Calculated properties

[hybrid DFT (HSE06)] amorphous SiO₂ on the (010) surface of β-Ga₂O₃, Ga atom (bonded to 5 O at 1.89 to 2.04 Å; 2.2 Å into the β-Ga2O3 from the interface) in a stack (remark: one small model of the interface): intrinsic-atomic-orbital (IAO) charge of Ga (ground state) = 1.15 e
[hybrid DFT (HSE06)] Si₃N₄/GaN (polar faces), Ga atom (bonded to 3 N at 1.94 to 2.09 Å and 1 Ga at 2.67 Å; 1.8 Å from the defect's centre; 0.7 Å into the GaN from the interface at the Ga face (0001) of GaN) at an N vacancy (charge -1; 1.4 Å into the GaN from the interface at the Ga face (0001) of GaN) in a stack (remark: one small model of the interface): intrinsic-atomic-orbital (IAO) charge of Ga (ground state) = 0.53 e